Computed values

crystal; space group; system; method; remark; ²⁹Si A-tensor principal component of least magnitude [MHz]; ²⁹Si hyperfine parameter A2 (principal values ordered by magnitude) [MHz]; ²⁹Si principal hyperfine coupling constant of largest magnitude [MHz]
diamond cubic Si; Fd-3m; interstitial Sc, charge +2, spin 1/2, about C3v symmetry, nucleus: Si with 4 Si at 2.35 to 2.47 Å and 1 Sc at 2.77 Å, 2.77 Å from the atom with the most spin, mean of 3 alike; HSE06; the isotropic part lacks core polarization; 4.59; 7.10; 8.62